Computed values

[optB88-vdW//rev-vdW-DF2] SiH2Cl2 adsorbed on Si-terminated NbSi2(10-12) precovered with 16.3 F per nm², 1.53 nm² cell (remark: the same calculation in rev-vdW-DF2 missed its lab check on clean surfaces; the surface itself rearranges; the layer rearranges into a lower form than its reference; it may split as it lands; an adsorbed state may be short-lived; may include a further rebuilding of the surface; it binds differently on the clean surface): ΔE_ads relative to the clean surface (positive = weaker adsorption) = 0.26 eV
[r2SCAN+rVV10] fluorinated MgO(111), with 13.1 F per nm², top Mg atom (originally bonded to 3 O and 3 F) carrying 2 CH3 (the surface has 2 F fewer), cell area 1.22 nm²: Bader net atomic charge (NAC) of Mg = 1.74 e, overall QTAIM (Bader) charge of the ligands = -1.62 e, outward shift of the Mg atom = 0.06 Å, shortest bond length between the Mg atom and the surface = 2.00 Å, number of bonds anchoring the magnesium atom to the surface that remain = 4
[transition-state theory on ωB97M-V//r2SCAN+rVV10] otherwise uncovered (11-20) surface of InN, reaction NH3(g) + CH3* → NH2* + CH4(g) (exchange with a surface group; the molecule's H atom bonds to the surface group's C atom, and the rest of the molecule stays on the surface) at a surface In atom, H* on an N next to the site, 1.40 nm² cell (remark: not checked against measurements): log10 of the reaction rate per free site in s⁻¹ from the gas at 1 Torr and 550 °C = 0.0, log10 of the reaction rate per free site in s⁻¹ from the gas at 1 Torr and 700 °C = 0.3, log10 of the rate constant in s⁻¹ from the adsorbed state at 400 °C = -0.8, log10 of the rate constant in s⁻¹ from the adsorbed state at 550 °C = 1.6, log10 of the rate constant in s⁻¹ from the adsorbed state at 700 °C = 3.4
[r2SCAN+rVV10] AlN:Ca,Ti (8.33 and 8.33 cat%, respectively), layered hexagonal structure with the layers fixed flat, Al40Ca4Ti4N48 SQS supercell, one configuration, coherent with wurtzite (0001) at -3% biaxial strain (remark: not checked against measurements): a-axis lattice parameter = 3.085 Å, c = 4.744 Å
[r2SCAN+rVV10//rev-vdW-DF2] the reaction MoOCl4* → MoOCl3* + Cl* on Si-terminated Mo3Si(110) precovered with 3.0 N(CH3)2 per nm², 1.35 nm² cell (remark: the same calculation in rev-vdW-DF2 missed its lab check on clean surfaces' barriers; the layer rearranges into a higher form than its reference, and a lower one may exist): transition-state energy relative to the adsorbed reactant = 0.18 eV, transition-state energy referenced to the vapour-phase reactant = -3.27 eV, change in apparent activation energy relative to the clean surface, both measured from the gas phase = 0.34 eV
[r²SCAN] ferroelectric orthorhombic hafnia, vacancy–Sc complex (v_{O}–Sc_{Hf}), minimum-energy configuration at every charge state (remark: not checked against measurements): (+/0) donor level above the valence band = 3.26 eV, pressure coefficient of the energy separation from the VBM up to the (+1/0) level = -6 meV/GPa, pressure coefficient of the energy separation from the (+1/0) level up to the CBM = 17 meV/GPa
[DD-r2SCAN] β-Si3N4 [P63/m], Al on Si's site next to a vacancy of N, on the N site with 3 Si neighbours at a mean 1.73 Å, net spin 1 μB at charge +1 and 0 μB at charge 0 (remark: one charge is never the lowest (negative U); such values missed their lab check): vertical transition energy for radiative electron capture, initial charge state +1 = 4.03 eV, vertical excitation energy from the VBM to the defect level, initial charge state +1 = 2.92 eV
[binary-encounter-Bethe (BEB) theory on G0W0 levels//ωB97X-D3(BJ)] gaseous WF5(OH), name: pentafluoro(hydroxo)tungsten (remark: not checked against measurements): 15 eV total electron ionisation (EI) cross-section = 0.0644 Å², 20 eV total electron ionisation (EI) cross-section = 1.63 Å², 30 eV total electron ionisation (EI) cross-section = 5.22 Å², 50 eV total electron ionisation (EI) cross-section = 9.11 Å², 70 eV total electron ionisation (EI) cross-section = 10.8 Å², 100 eV total electron ionisation (EI) cross-section = 11.6 Å²
[rev-vdW-DF2] SiH3 on IrSi(011) (axes b < a < c), Si termination, precovered with 10.2 F per nm², A = 1.57 nm² (remark: the surface itself rearranges; the layer rearranges into a lower form than its reference; an adsorbed state may be short-lived; the layer has a lower arrangement that the search missed; the search may have missed a lower arrangement of the layer; may include a further rebuilding of the surface): net Bader charge of the adsorbate = 0.76 e, adsorbate-induced work function change = -0.14 eV, highest unscaled harmonic adsorbate frequency ω_max = 2195 cm-1
[r2SCAN on HSE06 geometries] HfZrO4 [Pc], Al on Zr's site next to W on Hf's site, polar orthorhombic phase, Hf and Zr in alternate (001) planes, charge -2, spin 3/2, about C1 symmetry, nucleus: O with 1 Al at 1.87 Å, 1 W at 2.09 Å and 1 Zr at 2.15 Å, 2.09 Å from the atom with the most spin (remark: in a test radical the isotropic part was over 25% off the all-electron value): ¹⁷O isotropic hyperfine coupling constant = -8.49 MHz, ¹⁷O dipolar hyperfine coupling T (A∥ = a_iso + 2T) = 2.90 MHz
[PW6B95-D3(BJ)//ωB97X-D3(BJ)] gas-phase Ta(CH3O)5 + AlCl3 ligand-exchange product complex before dissociation into Ta(CH3O)4Cl and Al(CH3O)Cl2, in the singlet electronic state (remark: not checked against measurements): enthalpy at 298 K with respect to the infinitely separated reactants = -253.4 kJ mol⁻¹
[rev-vdW-DF2] 2-atom Re cluster adsorbed on Si(111) whose top Si atoms each carry one CH3, best structure from the search, no reaction with the substrate (remark: the same calculation in r2SCAN+rVV10 missed its lab check; rests on an intact structure that is metastable against reacting with the surface): energy gain per atom on clustering of isolated adatoms (positive if clustering is favourable) = 2.04 eV, dissociation energy for loss of one atom as an isolated adatom = 4.09 eV, E/atom above the bulk metal = 5.90 eV, binding energy per atom relative to free atoms (positive = bound) = 2.19 eV
[LAK on r2SCAN geometries] amorphous In-Ga-Zn oxide (In:Ga:Zn = 1:4:1), Ga atom (bonded to 4 O at 1.83 to 1.87 Å) (the 3rd highest in coupling of 3 such), defect-free, quenched sample 6 (remark: such values missed their lab check; a learned potential made the glass): nuclear quadrupole coupling constant C_Q of ⁷¹Ga = -18.5 MHz
[RPBE] Ga DB backed by three N atoms near the interface of SiO2 with the polar faces of Al0.25Ga0.75N, 0.6 Å into the Al0.25Ga0.75N from interface 1, the metal face, (0001), of Al0.25Ga0.75N against SiO2, total charge 0, reaction: among the atoms of Ga• + H2S, a step that breaks Ga-O and S-H and forms Al-S, Ga-O and O-H (remark: one path at one site in one model; not checked against measurements): reaction energy = -0.33 eV
[r2SCAN on HSE06 geometries] sapphire (aluminum oxide), Mg–C complex (Mg_{Al}–C_{Al}), +3 charge state, S = 3/2, symmetry close to C1 (remark: the ground state is unsure): net unpaired spin on all aluminum atoms combined = -0.06 electrons, net unpaired spin on all carbon atoms combined = 0.01 electrons, net unpaired spin on all magnesium atoms combined = 0.00 electrons, net unpaired spin on all oxygen atoms combined = 3.05 electrons
[HSE] zinc-blende silicon carbide, Si-site Pt, spin magnetic moments of 2 and 3 μB in charge states 0 and -1, respectively (remark: the spin is unsure): (0/-) acceptor level above the valence band = 1.74 eV, (0/-) acceptor level below the conduction band = 0.49 eV
[HSE06 on r2SCAN geometries] a-Ga-Zn-O (cation ratio Ga:Zn = 5:1), O atom (bonded to 2 Ga and 1 Zn; to 3 Ga and 1 Zn without the defect; 3.68 Å from the defect) at interstitial H (charge -1; as a hydroxyl; nearest metals Ga at 2.3 Å, Ga at 2.6 Å, Ga at 2.7 Å, Zn at 3.0 Å and Ga at 3.2 Å) (remark: such values missed their lab check; a learned potential made the glass; metals trap two of the electrons; includes a lasting rearrangement of the glass): ¹⁷O C_Q = 5.27 MHz
[rev-vdW-DF2] bare Ir(111), ordered monolayer of the phosphonic acid C11H23O3P (R-PO(OH)2 → RPO3H* + ½ H2, R = undec-10-enyl), 5.24 molecules per nm², 1 per cell: n(gauche) for the tail bonds = 0 per cell, number of adsorbate–surface bonds averaged over the molecules = 2 per molecule, mean bonding distance between oxygen in the molecule and iridium in the surface = 2.16 Å
[PBEsol on r2SCAN geometries] bare W(100), one impact of a neutral 25 eV He atom, incident along the normal, on a line that passes 1.86 Å from W at the top and 1.91 Å from W at the top, slab at 0 K, at the moment of the greatest force on the projectile (remark: not checked against measurements; one trajectory, not a mean): E_pot relative to the resting slab plus the isolated projectile = 21.78 eV
[binary-encounter-Bethe (BEB) theory on G0W0 levels//ωB97X-D3(BJ)] gaseous SiMe2(vinyl), name: dimethyl(vinyl)silicon (remark: not checked against measurements): electron energy at which the ionization cross section peaks = 66 eV
[GGA-PBEsol] individual V atom on the (111) surface of Rh: nearest-neighbour distance to Rh at the saddle point for the most facile hop = 2.13 Å, transition-state height above the clean surface's topmost atom, for the lowest-barrier hop = 1.58 Å, Bader partial charge at the lowest-barrier hop's transition state = 0.92 e, magnitude of the adatom's Hirshfeld spin moment at the transition state of the lowest-barrier hop = 0.00 Bohr magnetons
[HSE06 ΔSCF on r2SCAN geometries] a-In-Zn-O (cation ratio In:Zn = 1:5), O atom (of a hydroxyl; neighbours Zn at 1.99 Å (which has 5 O), Zn at 2.03 Å (4 O), Zn at 2.15 Å (5 O); H at 0.967 Å; 0.97 Å from the defect) at interstitial H (charge +1; as a hydroxyl; nearest metals Zn at 2.2 Å, Zn at 2.3 Å, Zn at 2.5 Å, Zn at 2.8 Å and Zn at 2.9 Å) (remark: a learned potential made the glass; without the cell's charged background, about 0.2 eV higher per unit of positive charge): ΔEB(O 1s) with respect to the pristine-film O average = 1.71 eV
[r²SCAN] zinc-blende AlAs [F-43m], C on As's site next to interstitial H, charge -2, C2v symmetry, local vibrational mode: the 5th highest of 14: harmonic isotopic shift Δν relative to ¹²C on ¹³C labeling of the defect's C atom = -20.6 cm-1
[r²SCAN] Zn diffusion in bulk hcp Ru (remark: this method missed its lab check): Zn_Ru–V_Ru pair migration barrier = 2.16 eV